DFT results

formula & symmetry & system & measured & theory & remark & result \\
\hline
CuPt-ordered InGaAs2 & R3m & (11-20) surface, 6.2 Å film & - & HSE06 & - & electron affinity 4.5 eV \\
CsCl-type OsTi & - & - & a = 3.081 Å (B2) & PBEsol & - & lattice constant a 3.060 Å \\
Si7C & #215 & - & - & MEAM (force field) & - & bulk modulus 109 GPa \\
Ga2Al2PSb3 & #38 & neutral P_i center, 32-atom simulation cell & - & PBEsol & doubtful: the moment doesn't fit the electron count, so bands are partly filled on this k-mesh & calculated gap between filled and empty levels 0.000 eV \\